monoclinic LiScI4 (C2/m), freestanding sheet, number of layers: 1 by DFT (LDA) => cleavage energy 0.19 J/m2
tetragonal Cd2OSe (I-42d), Bi(Cd), 1 of 16 replaced by AM05 => calculated widest gap near the Fermi level 0.561 eV, calculated gap between filled and empty levels 0.000 eV
monoclinic Mg6Pt5Au (P2/m), Ag(Mg) (next to 2 Au, 4 Mg and 6 Pt), 1 of 12 replaced by MACE-MPA-0 (machine-learned potential) => substitution energy 1.39 eV
monoclinic Bi3GaO6 (P2_1/c), (001) facet, 16.2 Å thick by HISS+SOC (remark: doubtful: the cells may differ in a second way, such as a distortion that only some of them made, so their differences needn't come from the stated change) => ionization potential 5.92 eV
ScGaMgO4 (R3m), Ag substituting for Mg, 1 in 4 by PBE0 (remark: doubtful) => calculated widest gap near the Fermi level 2.430 eV
orthorhombic Zr5Ge3 (Fmmm), Sb(Ge) (9-fold site), 1 of 12 replaced by DFT (PBEsol) => substitution energy 0.59 eV
scheelite-type LuVO4 (I41/a), Sr substituting for Lu, 1 in 4 by BEEF-vdW => net spin moment of the cell 1 μB, largest spin moment on one atom 0.132 μB
Ca4Se3 (R-3m), (10-11) surface, 10.6 Å film by MGGAC => calculated band gap 0.00 eV
monoclinic ScMn4Al8 (C2/m), Tl(Al) (12-fold site), 1 of 16 replaced by r2SCAN+SOC => density of states within about 0.4 eV of the Fermi level 0.589 states/eV per atom
tetragonal La2Ru2GeSi (P4mm) by MACE-MPA-0 (machine-learned potential) => volume 22.0 Å³/atom
hexagonal Ca2Cu2AsSb (P-6m2), neutral V(Cu) (next to 3 As), 24-atom cell, chemical potentials of the pure elements by hybrid DFT (HSE06) (remark: doubtful: it includes the strain energy of another functional's geometry) => formation energy 0.37 eV
tetragonal Fe7Si (I4/mmm), (100) facet, 3.9 Å thick by PBEsol+SOC => work function 4.92 eV
monoclinic Pt3Ni5GeSi3 (Pm) by r2SCAN+rVV10 => density of states within about 0.4 eV of the Fermi level 0.221 states/eV per atom
orthorhombic LaS2 by hybrid DFT (HSE06) => calculated band gap 1.30 eV
monoclinic ZrTaW2C4 (P2_1/m), (010) facet, 6.2 Å thick by DFT (r2SCAN) => density of states within about 0.2 eV of the Fermi level 0.363 states/eV per atom
Pb4GeTe5 (I4), (110) surface, 14.2 Å film by HSEsol => electron affinity 3.30 eV
Hf2V3Fe (R-3m), Zr substituting for Hf, 1 in 8 by optB88-vdW (remark: doubtful: it includes the strain energy of another functional's geometry) => substitution energy 0.11 eV
trigonal Mg2Zr4CN (P-3m1) by hybrid DFT (HSE06) => density of states within about 0.4 eV of the Fermi level 0.459 states/eV per atom
monoclinic NbCl3I (C2/m), Te(Cl) (2-fold site), 1 of 18 replaced by PBEsol+DMFT => largest lasting moment of a d shell in the paramagnet 0.612 μB, largest instantaneous moment of a d shell 1.646 μB
W2Mo2GeSi7 (P4mm), neutral Mo vacancy (next to 10 Si), 48-atom cell, from the pure elements by DFT (r2SCAN) => formation energy 4.31 eV
Co3Ni2Al5, (101) slab, ≈11-Å-thick layer, film plane {510} in the underlying cubic frame by DFT (PBEsol) => magnetic moment 0.08 μB/atom
tetragonal Zr2Pt3PdSi4 (P-4m2), neutral V(Si) (site 2 of 3), 40 atoms per supercell by r2SCAN+rVV10 => density of states within about 0.4 eV of the Fermi level 0.416 states/eV per atom
rhombohedral Mn6SiGe3 (R3m) by DFT (PBEsol) => volume 12.8 Å³/atom
tetragonal MgGa2SiN4 (I-42m), (100) facet, 6.8 Å thick by DFT (r2SCAN) => electron affinity 5.89 eV